- WAl$_{4}$ [P1]: DFT-PBE lattice constant a 5.242 Å, lattice constant b 5.279 Å, lattice constant c 9.292 Å
- tetragonal monostrontium ruthenate [I4/mcm]: DFT (LDA) magnetic moment 0.21 μB/atom [lab value: SrRuO3 (GdFeO3-type orthorhombic perovskite, Pnma): saturation moment per atom 0.32 μB (approximate)]
- Ge2SSe [Pmc21]: rev-vdW-DF2 volume 22.3 Å³/atom
- TaMnFe$_{4}$ [P6$_{3}$mc]: DFT-PBEsol lattice constant a 4.657 Å, lattice constant c 7.568 Å
- Ti$_{3}$Ni$_{4}$ [R$\bar{3}$], Pt incorporated on the Ni sublattice (PtNi) (8-fold site), with 6.25% platinum: DFT-PBE lattice constant a 11.31 Å, lattice constant c 5.084 Å, mean distance from the doped site to its 8 nearest neighbours 2.604 Å, change in volume per atom 1.630 %
- HfTiSi$_{2}$, (100) surface slab, ~7 Å thick, indexed on the ordered crystal's axes: DFT-PBEsol density of states within about 0.2 eV of the Fermi level 0.607 states/eV per atom
- TaWN$_{2}$ [Imm2], neutral Ta on the W site (TaW), 32-atom cell, chemical potentials of the pure elements: PET-MAD-S 1.6 (machine-learned potential) formation energy -2.40 eV
- In5As3Sb2 [R3m], (11-20) surface, 4.4 Å film: PBE+D3(BJ) ionization potential 4.97 eV
- Sn$_{3}$SiGeC$_{3}$ [R3m]: PET-OMat-S (machine-learned potential) highest zone-centre vibration of the computed cell 573.9 cm⁻¹, energy of mixing from Sn3SiGe4 and Sn3SiC4 in the P-43m structure 223.1 meV/atom
- SbFeO3 [R3c]: B3LYP calculated widest gap near the Fermi level 3.193 eV, calculated gap between filled and empty levels 3.193 eV, largest spin moment on one atom 4.026 μB
- SnSb$_{2}$Te$_{4}$, P incorporated on the Te sublattice (PTe) (6-fold site) in a sheet, with 25% phosphorus: DFT-PBE work function 4.87 eV
- SnGe [F-43m], (110) surface, 4.3 Å film, hydrogen-capped: PET-OMat-S (machine-learned potential) surface energy relative to the bulk and H2 molecules 0.323 J/m²
- LiAg$_{3}$ [P6$_{3}$/mmc], (0001)-oriented surface, 11.7 Å slab: DFT-r2SCAN density of states at the Fermi level 0.395 states/eV per atom
- CdHgSTe [R3m], Se incorporated on the Te sublattice (SeTe), site fraction 1/7: DFT-PBEsol substitution energy -0.43 eV
- ScCdInO$_{4}$ [R3m]: DFT-PBE (remark: doubtful) hole mass (harmonic mean over directions) 2.344 m_e
- orthorhombic cesium lead tribromide [Pnma], (010)-oriented surface, 6.8 Å slab: DFT-PBEsol mean distance to the nearest neighbour 2.980 Å, distance between the film's outermost nuclei 7.108 Å, shortest distance between two atoms 2.784 Å